Simulation summary

Within LAK on r2SCAN geometries, an O atom (bonded to 1 In, 1 Ga and 1 Zn; 2.84 Å from the defect) at an O vacancy (charge +2; the missing O was bonded to 2 Ga and 1 Zn; nearest metals Ga at 2.2 Å, Zn at 2.5 Å, Ga at 2.9 Å, Ga at 3.0 Å and Ga at 3.2 Å) in amorphous multicomponent oxide with In, Ga and Zn cations in a mole ratio of 1:4:1 (remark: such values missed their lab check; a learned potential made the glass; includes a lasting rearrangement of the glass) is found to have a ¹⁷O QCC (C_Q) of 4.87 MHz.